Si3≡Si• dangling bond near the HfSiO₄/Si(001) interface, 0.6 Å into the Si from interface 1, the upper (001) face of Si against HfSiO4, total charge 0, reaction: Si• + H2 → Si-H + H; r2SCAN+rVV10 (remark: one path at one site in one model; the released atom ends up bonded, not free; the same calculation in HSE06 missed its lab check); E_a (forward): 1.04 eV
pristine p(2×2)-reconstructed Ge(100) with buckled dimers, C atom (in C2H5; bonded to 3 H and C) of reacted ZnEt2 (split into C2H5Zn (on Ge) and C2H5 (on Ge)), coverage 0.78 per nm²; HSE06 ΔSCF on r2SCAN+rVV10 geometries (remark: its lab check passed, but had no case like this; other products may be lower); binding energy E_b of the carbon 1s level with respect to the vacuum level of the surface without adsorbates (calibrated to one measured line): 289.46 eV
one tungsten atom incorporated on the iridium sublattice of IrAl at 2.3 Å below the Al/Ir-terminated (110) face; r2SCAN+rVV10 on rescaled rev-vdW-DF2 geometries (remark: the same calculation in rev-vdW-DF2 missed its lab check on pure metals); E_f(W_Ir) with respect to solid W and Ir: 3.15 eV; E_seg (vs. equivalent site 4.4 Å deep, negative when this site is preferred): -0.12 eV
the reaction CCCCC* → CCC* + C2* on Al/Co-terminated CoAl(110); RPBE//rev-vdW-DF2; forward activation barrier from the adsorbed reactant: 1.30 eV
alpha-quartz SiO₂ (space group No. 154), Sᵢ migration, path: the lowest for long-range travel along one line, charge 0; PBEsol (remark: a rival form or path lies close; not checked against measurements); lowest principal value of the elastic dipole difference, saddle point minus orientation-averaged ground state (positive = expansive): -4.2 eV; ΔP_2 (ΔP_1 ≤ ΔP_2 ≤ ΔP_3), principal values of the saddle-point elastic dipole minus the orientation-averaged ground-state dipole, positive = expansive: -2.0 eV; largest eigenvalue of ΔP_ij = P_ij(saddle) − ⟨P_ij(ground state)⟩ averaged over orientations (positive for lattice expansion): 0.6 eV
β-Si3N4(0001) with 6.0 NH2 and 6.0 NH per nm², etch step (*N)2(*NH)Si(NH2) + HCl(g) → (*N)2(*NH)SiCl + NH3(g) (HCl replacing NH2), 1.50 nm² cell; r2SCAN+rVV10 (remark: the saddle covers only a later part of the step); QTAIM charge of the reacting Si atom in the transition state: 3.09 e; QTAIM charge of the reacting N atom in the transition state: -1.09 e; QTAIM charge of the reacting Cl atom in the transition state: -0.78 e; QTAIM charge of the reacting H atom in the transition state: 0.36 e
fluorinated α-Al2O3(0001), with 15.3 bridging F per nm², after replacing 4.4 O per nm² by 2 F each, reaction O(surface) + F2(g) → 2 F(surface) + 1/2 O2(g), 1.37 nm² cell; RPBE//r2SCAN+rVV10 (remark: not checked against measurements; a rebuilt layer, which a real surface needn't reach); integral reaction energy at this coverage, averaged from zero coverage: -3.69 eV
Hf on the Al site at the 180° domain boundary on the (21-30) plane in wurtzite AlN, an IDB* with a kink every 2½ cells, whose step moves those kinks, charge +1, one defect per 123 Å² of wall; r2SCAN+rVV10 (remark: not checked against measurements; uncorrected for its images' field, which can attract the wall); domain-wall binding energy of the defect (positive = bound): 0.039 eV; unsigned energy difference of the defect between the two domains: 0.000 eV
zinc-blende SiC, In substitutional on C (InC), charge +2, 3 unpaired electrons; HSE06 (partly with r2SCAN force constants) + T-matrix (remark: not checked against measurements; the defect's scattering is probably a little low; a weak resonance can come from the cell's size; leaves out scattering by the defect's spin or reorientation; from a small supercell, whose images affect the defect strongly); resonant frequency of phonon–defect scattering: 2.9 THz
tricarbonyl(2,3-dimethylbutadiene)ruthenium adsorbed on Ru(0001), with a quarter layer of O in hcp hollows (2×2), coverage 0.99 per nm², intact; r2SCAN+rVV10 (remark: at best metastable, as a reacted form is lower in r2SCAN+rVV10); E_def(surface): 0.93 eV; distortion energy of the adsorbate, E_dist,ads: 2.56 eV; adsorbate-slab interaction energy, excluding deformation energies: -7.22 eV; nonlocal vdW term of the adsorption energy: -1.23 eV
rhombohedral perovskite LaAlO₃, Ti at an interstitial site (Tiᵢ); r2SCAN with HSE06 band edges (remark: a lower state may be missing; the guest may have taken a host atom's site; a further charge may be stable); highest stable defect charge state: 4 e
surface reaction SiH₂CH₂CHCH₂_ads → SiHCH₂CHCH₂_ads + H_ads on NiSi(111), Ni/Si termination; rev-vdW-DF2 (remark: this method missed its lab check; the barrier may be too low, as DFT didn't follow the whole path); forward activation barrier from the adsorbed reactant: 0.42 eV
0°-aligned MoSe₂ bilayer undergoing interlayer slip from AbA-BcB to AbA-CaC stacking, under a vertical pressure of 1 GPa, sites lettered from the bottom, anions in capitals; r2SCAN+rVV10 (remark: this method missed its lab check); Frenkel–Kontorova width of a shear-type domain wall: 3.42 nm
cubic Mo (space group No. 229), complex of substitutional Al_Mo with off-centre F_Mo, 108-site supercell; r2SCAN (remark: not checked against measurements; may include binding to the vacancy beside F; may not be converged with the k-mesh; only an order of magnitude, with no vibrational entropy); base-10 logarithm of the mass-action constant for pair formation at 100 °C (dilute solution, concentrations per host atom): 3.8; base-10 logarithm of the mass-action constant for pair formation at 400 °C (dilute solution, concentrations per host atom): 2.5
am-HfO₂ with a surface OH concentration of 6.7 per nm², F atom (bonded to Si) of intact adsorbed SiF4, coverage 0.84 per nm²; r2SCAN on r2SCAN+rVV10 geometries (remark: one small patch, and a learned potential made the glass); initial-state Bader charge of F (no core hole): -0.84 e; net Bader charge of the core-ionized fluorine atom, core-hole charge included: 0.00 e; adsorbate's uptake of Bader electrons in response to core ionisation (overstates the charge transfer): 0.14
amorphous InGaZnO4 of low density (4.75 g/cm³), O atom (bonded to 2 In and 1 Ga at 1.82 to 2.22 Å) (the higher in coupling of 2 such), defect-free, quenched sample 2; LAK on r2SCAN geometries (remark: such values missed their lab check; a learned potential made the glass); C_Q (e²qQ/h) of ¹⁷O: 4.95 MHz
cubic As1 Ga1 (space group No. 216), C_As at the As core of the 90° Shockley partial dislocation, Burgers vector 1/6⟨112⟩, line along ⟨110⟩, glide plane (111), core structure: glide set, with the double-period reconstruction, one defect per 16.0 Å of line; HSE06 on r2SCAN geometries (remark: the same calculation in r2SCAN missed its lab check in Si; includes the potential of a charged line, which depends on the cell); dislocation binding energy of the defect with charge -1, positive if attractive: 0.86 eV
H-terminated Si(001)-(2×1) except at the reaction site, reaction SiHCl3(g) → SiHCl2* + Cl* (dissociative adsorption) at neighbouring atoms of two dimers in one row (bare Si and bare Si), 2.36 nm² cell; transition-state theory on r2SCAN+rVV10 (remark: this method missed its lab check on barriers); log10 of the rate constant in s⁻¹ from the adsorbed state at 800 °C: 10.4; log10 of the rate constant in s⁻¹ from the adsorbed state at 1000 °C: 10.6
the gas-phase dissociative ionization e⁻ + TaFCl4 → TaFCl3 + Cl⁺ + 2 e⁻; B2GP-PLYP-D3(BJ)//ωB97X-D3(BJ) (remark: not checked against measurements); thermodynamic threshold energy at 0 K: 16.81 eV
clean (100) surface of MgO, Al atom (bonded to 2 C and Cl, and to O of the surface) of intact adsorbed AlMe2Cl, coverage 0.71 per nm²; r2SCAN ΔSCF on r2SCAN+rVV10 geometries (remark: not checked against measurements); Al 2p3/2 core-level shift with respect to Al bound to 2 C and Cl in gaseous dimethylaluminum chloride: -2.84 eV; initial-state part of the Al 2p3/2 shift (relative to Al bonded to 2 C and Cl in gaseous AlMe2Cl): -1.67 eV; final-state (screening) part of the Al 2p3/2 shift (relative to Al bonded to 2 C and Cl in gaseous AlMe2Cl): -1.17 eV
short-circuited VN(001)/wurtzite AlN(0001)/VN(001) capacitor, 8 cation planes thick, rock-salt VN strained to fit the film, abrupt single-domain model, planes counted from the interface that the polarization points away from; r2SCAN+rVV10 (remark: not checked against measurements; the electrode is strained by up to 7.3%; an electrode reconstructed); out-of-plane polar cation–anion displacement δ_z in cation plane 7: 0.59 angstrom; out-of-plane polar cation–anion displacement δ_z in cation plane 8: 0.59 angstrom
monoclinic ZrO₂ (space group No. 14), C-Cl pair (CO–ClO), charge +3, at a 3-fold site of O, C1 symmetry, local vibrational mode: the only one, mainly a stretch of O-C; RPBE at r2SCAN's lattice (remark: its lab check passed, but had no case like this); wave number within the harmonic approximation: 874 cm^-1
hexagonal GaN, Al-H pair (Al_{Ga}–Hᵢ), charge -1, Cs symmetry; RPBE at r2SCAN's lattice; Al–H bond length at the defect: 1.768 angstrom
the reaction AlH2Cl* → AlH2* + Cl* on Ir(111); RPBE//rev-vdW-DF2 (remark: this method puts whole depositions too far uphill; a bond is so stretched that an adsorbate may be little more than its pieces); reaction energy for separately adsorbed reactants and products: 1.41 eV